| Compound | Symmetry | Case | Method | Result |
|---|---|---|---|---|
| gaseous WO2Me | - | name: methyldioxotungsten | ωB97X-D3(BJ) | W–O distance (center to ligand) 1.699 Å; tungsten–carbon distance 2.106 Å; minimum C-W-O angle 112 deg; largest angle subtended at W by C and O 113 deg; bond angle ∠(O–W–O) 112 deg |
| oxygen-transfer redox reaction WOF4(g) + CO(g) → WF4(g) + CO2(g) | - | - | ωB97X-D3(BJ) | bond length r(W–O) (reactant 1, reacting bond) 1.67 Å; W–O Mayer bond order in the first reactant (reacting bond) 2.17; first reactant's Hirshfeld charge on tungsten 1.01 e |
| Al | Fm-3m | W_Al-O_i pair, 108-site supercell | r2SCAN | d(W–O) in the lowest-energy structure found 4.31 Å |
| gaseous WO2(NH2)2⁻ | - | doublet, anion of: diamidodioxotungsten | ωB97X-D3(BJ) | W–O distance (center to ligand) 1.748 Å; W–N distance (center to ligand) 2.035 Å; bond angle ∠(N–W–N) 83 deg; minimum N-W-O angle 113 deg; largest angle subtended at W by N and O 114 deg; bond angle ∠(O–W–O) 114 deg |
| product-complex minimum on the gas-phase potential energy surface for WF6 + Si(OSiH3)3 → WF5 + SiF(OSiH3)3 | - | doublet; second reactant: a molecular model of an E′ centre, which is a threefold Si with an unpaired electron; surface modeled: silica | ωB97X-V | r(W–O) for the extra bond linking the two reactants 2.20 Å; W-O MBO (additional reactant–reactant bond) 0.36; q_Hirshfeld (first reactant fragment) -0.30 e; summed atomic spin populations Σρ_spin of the reactant 1 fragment 0.97 |
| gaseous WOCl4(AsH3)⁻ | - | doublet, anion of: (arsine)tetrachlorooxotungsten | ωB97X-D3(BJ) | tungsten–oxygen distance 1.678 Å; W–Cl distance (center to ligand) 2.378 Å; tungsten–arsenic distance 2.890 Å; minimum As-W-Cl angle 75 deg; largest angle subtended at W by As and Cl 81 deg; ∠As–W–O 177 deg |
| gaseous WOF4(NHMe2)⁻ | - | doublet, anion of: (dimethylamine)tetrafluorooxotungsten | ωB97X-D3(BJ) | tungsten–oxygen distance 1.698 Å; shortest centre–ligand W–F bond distance 1.953 Å; longest centre–ligand distance r_max(W–F) 1.968 Å; tungsten–nitrogen distance 2.484 Å; minimum bond angle θ(F–W–F) 87 deg; widest F–W–F angle 154 deg |